Simulation summary

crystal  symmetry  experimental value  functional  remark  result
AlPSe3S  P1  -  HSE06  -  ε∞ 5.56; optical refractive index 2.36; birefringence magnitude 0.068; sub-gap reflectivity R 0.164; electronic contribution to the polarizability 21.5 Å³ per formula unit
monoclinic InSe (indium monoselenide)  C2/m, no. 12  InSe (phase not stated): electronic permittivity 4.9 (along c)  r2SCAN and r2SCAN+rVV10  -  ε∞ 7.75; ionic contribution to the dielectric constant 5.52; optical refractive index 2.78; birefringence magnitude 0.469; sub-gap reflectivity R 0.222; electronic contribution to the polarizability 9.83 Å³ per formula unit
rhombohedral GaSiSe  R3̄m, no. 166  -  r2SCAN and r2SCAN+rVV10  -  ε∞ 8.00; ionic contribution to the dielectric constant 1.83; optical refractive index 2.83; birefringence magnitude 0.316; sub-gap reflectivity R 0.228; electronic contribution to the polarizability 11.6 Å³ per formula unit
monoclinic Li₃Ni₂SbO₆  C2/m, no. 12  -  HSE06  -  ε∞ 3.63; optical refractive index 1.91; birefringence magnitude 0.191; sub-gap reflectivity R 0.097; electronic contribution to the polarizability 12.5 Å³ per formula unit
chalcopyrite lithium indium telluride  I4̄2d, no. 122  -  HSE06  -  ε∞ 6.25; optical refractive index 2.50; birefringence magnitude 0.076; sub-gap reflectivity R 0.184; electronic contribution to the polarizability 19.8 Å³ per formula unit
orthorhombic MnMoN₂  Pbcm, no. 57  -  r2SCAN and PBEsol+U  -  ε∞ 17.4; ionic contribution to the dielectric constant 12.7; optical refractive index 4.18; birefringence magnitude 0.809; sub-gap reflectivity R 0.377; electronic contribution to the polarizability 8.11 Å³ per formula unit
hexagonal SrCaP₂  P6̄2m, no. 189  -  r2SCAN and r2SCAN+rVV10  -  ε∞ 6.88; ionic contribution to the dielectric constant 4.36; optical refractive index 2.62; birefringence magnitude 0.517; sub-gap reflectivity R 0.201; electronic contribution to the polarizability 16.4 Å³ per formula unit
monoclinic Sr₅Cr₃O₁₂F  P2₁, no. 4  -  HSE06  -  ε∞ 3.22; optical refractive index 1.80; birefringence magnitude 0.022; sub-gap reflectivity R 0.081; electronic contribution to the polarizability 32.4 Å³ per formula unit
rhombohedral BaMg₂(AsO₄)₂  R3̄, no. 148  -  r2SCAN  -  ε∞ 2.99; ionic contribution to the dielectric constant 7.19; optical refractive index 1.73; birefringence magnitude 0.016; sub-gap reflectivity R 0.071; electronic contribution to the polarizability 16.1 Å³ per formula unit
tetragonal Sr₁₁Ru₄O₂₄  I4₁/a, no. 88  -  HSE06  -  ε∞ 5.28; optical refractive index 2.30; birefringence magnitude 0.037; sub-gap reflectivity R 0.155; electronic contribution to the polarizability 76.2 Å³ per formula unit
hexagonal Sr₃C₃Te  P6̄m2, no. 187  -  r2SCAN  -  ε∞ 5.40; ionic contribution to the dielectric constant 10.1; optical refractive index 2.32; birefringence magnitude 0.396; sub-gap reflectivity R 0.159; electronic contribution to the polarizability 24.1 Å³ per formula unit
γ-lithium orthovanadate  -  -  HSE06  -  ε∞ 2.92; optical refractive index 1.71; birefringence magnitude 0.042; sub-gap reflectivity R 0.068; electronic contribution to the polarizability 7.99 Å³ per formula unit
hexagonal La(CO₃)F (lanthanum fluorocarbonate)  P6̄2m, no. 189  -  r2SCAN  -  ε∞ 3.11; ionic contribution to the dielectric constant 9.85; optical refractive index 1.76; birefringence magnitude 0.123; sub-gap reflectivity R 0.076; electronic contribution to the polarizability 7.36 Å³ per formula unit
TbCrO4  I4122  -  r2SCAN+U and HSE06  -  ε∞ 4.07; ionic contribution to the dielectric constant 8.86; optical refractive index 2.02; birefringence magnitude 0.217; sub-gap reflectivity R 0.114; electronic contribution to the polarizability 9.62 Å³ per formula unit
cubic MoP₂O₇  Pa3̄, no. 205  -  HSE06  -  ε∞ 3.13; optical refractive index 1.77; birefringence magnitude 0.000; sub-gap reflectivity R 0.077; electronic contribution to the polarizability 14.1 Å³ per formula unit
triclinic Y₄MgMn₃O₁₂  P1̄, no. 2  -  HSE06  -  ε∞ 5.03; optical refractive index 2.24; birefringence magnitude 0.093; sub-gap reflectivity R 0.147; electronic contribution to the polarizability 30.4 Å³ per formula unit
Tl3CoCl5  I4/mcm  -  r2SCAN+U+rVV10 and HSE06  has imaginary modes  ε∞ 4.00; optical refractive index 2.00; birefringence magnitude 0.047; sub-gap reflectivity R 0.111; electronic contribution to the polarizability 29.3 Å³ per formula unit; largest ωLO among the polar modes 335 cm-1
InCl3  C2/m  -  HSE06  -  ε∞ 3.11; optical refractive index 1.76; birefringence magnitude 0.107; sub-gap reflectivity R 0.076; electronic contribution to the polarizability 10.4 Å³ per formula unit
tetragonal Th₂N₂Te  I4/mmm, no. 139  -  r2SCAN  -  ε∞ 8.49; ionic contribution to the dielectric constant 23.5; optical refractive index 2.91; birefringence magnitude 0.217; sub-gap reflectivity R 0.239; electronic contribution to the polarizability 18.9 Å³ per formula unit
hexagonal SrRu₂O₆  P6₃/mcm, no. 193  -  r2SCAN and HSE06  -  ε∞ 6.31; ionic contribution to the dielectric constant 11.1; optical refractive index 2.51; birefringence magnitude 0.958; sub-gap reflectivity R 0.185; electronic contribution to the polarizability 19.0 Å³ per formula unit
CdGaAsS  R3m  -  r2SCAN  -  ε∞ 8.44; ionic contribution to the dielectric constant 3.12; optical refractive index 2.91; birefringence magnitude 0.160; sub-gap reflectivity R 0.238; electronic contribution to the polarizability 16.3 Å³ per formula unit
orthorhombic Hg(NH₂)Cl (ammoniated mercury)  Pmma, no. 51  -  HSE06  -  ε∞ 3.44; optical refractive index 1.86; birefringence magnitude 0.162; sub-gap reflectivity R 0.090; electronic contribution to the polarizability 8.00 Å³ per formula unit
monoclinic Al₄SiO₈  C2/m, no. 12  Al4SiO8 (2:1 mullite, Pbam): refractive index 1.66 (approximate average index)  HSE06  -  ε∞ 2.87; optical refractive index 1.70; birefringence magnitude 0.048; sub-gap reflectivity R 0.067; electronic contribution to the polarizability 11.3 Å³ per formula unit
orthorhombic InAlCl₄  Pnma, no. 62  -  r2SCAN and r2SCAN+rVV10  has imaginary modes  ε∞ 3.15; optical refractive index 1.77; birefringence magnitude 0.053; sub-gap reflectivity R 0.078; electronic contribution to the polarizability 16.8 Å³ per formula unit; largest ωLO among the polar modes 525 cm-1
monoclinic Sr₃UO₆ (tristrontium uranate)  P2₁/c, no. 14  -  r2SCAN  -  ε∞ 3.74; ionic contribution to the dielectric constant 11.3; optical refractive index 1.93; birefringence magnitude 0.032; sub-gap reflectivity R 0.101; electronic contribution to the polarizability 18.4 Å³ per formula unit
Sr4TiRuO8  Cmmm  -  HSE06  -  ε∞ 4.54; optical refractive index 2.13; birefringence magnitude 0.045; sub-gap reflectivity R 0.131; electronic contribution to the polarizability 24.8 Å³ per formula unit
triclinic LaCoN₃  P1̄, no. 2  -  r2SCAN and HSE06  -  ε∞ 7.77; ionic contribution to the dielectric constant 13.9; optical refractive index 2.79; birefringence magnitude 1.229; sub-gap reflectivity R 0.223; electronic contribution to the polarizability 12.8 Å³ per formula unit
monoclinic AgInAl₄Te₈  C2, no. 5  -  r2SCAN and r2SCAN+rVV10  -  ε∞ 7.79; ionic contribution to the dielectric constant 2.39; optical refractive index 2.79; birefringence magnitude 0.024; sub-gap reflectivity R 0.223; electronic contribution to the polarizability 74.0 Å³ per formula unit
tetragonal Ag₂ZrF₆  P4₂/mnm, no. 136  -  HSE06  -  ε∞ 2.31; optical refractive index 1.52; birefringence magnitude 0.024; sub-gap reflectivity R 0.043; electronic contribution to the polarizability 10.9 Å³ per formula unit
Hg2TeO3  Pma2  -  r2SCAN and r2SCAN+rVV10  has imaginary modes  ε∞ 4.98; optical refractive index 2.23; birefringence magnitude 0.010; sub-gap reflectivity R 0.145; electronic contribution to the polarizability 15.9 Å³ per formula unit; largest ωLO among the polar modes 735 cm-1
rhombohedral CdGa₄As₄Se  R3m, no. 160  -  r2SCAN  -  ε∞ 10.9; ionic contribution to the dielectric constant 2.47; optical refractive index 3.30; birefringence magnitude 0.036; sub-gap reflectivity R 0.286; electronic contribution to the polarizability 43.6 Å³ per formula unit
monoclinic YWO₄  C2, no. 5  -  HSE06  -  ε∞ 5.98; optical refractive index 2.45; birefringence magnitude 0.355; sub-gap reflectivity R 0.176; electronic contribution to the polarizability 10.9 Å³ per formula unit